* MnS₃Zr (P2₁/m): DFT-r2SCAN volume per atom 18.8 Å³ per atom
* La3PTe2 (C2/c): r2SCAN+rVV10 average Bader charge of La 1.56 e, average Bader charge of P -1.90 e, average Bader charge of Te -1.39 e
* Ni₃SiZr₂ (P6₃/mmc): DFT-r2SCAN Fermi-level DOS projected onto Zr 4d orbitals (per eV per Zr atom) 1.03, Fermi-level DOS projected onto Ni 3d orbitals (per eV per Ni atom) 0.58, Fermi-level DOS projected onto Si 3p orbitals (per eV per Si atom) 0.16
* As₂CrF (C2): DFT-r2SCAN Cr 3d electron count per atom (filled states) 4.5, occupied Cr 3d band centre relative to EF -2.45 eV, As 4s electron count per atom (filled states) 1.7, occupied As 4s band centre relative to EF -11.01 eV, As 4p electron count per atom (filled states) 3.3, occupied As 4p band centre relative to EF -3.14 eV